First-principles data

According to HSE06+D3(BJ), VNb<sub>3</sub>Se<sub>10</sub> (Pm, monoclinic) ((001)-plane biaxial strain: +1%) has a calculated band gap of 0.41 eV.

According to r2SCAN, Li<sub>5</sub>HF<sub>4</sub> (C2/m, monoclinic) has a calculated band gap of 7.29 eV.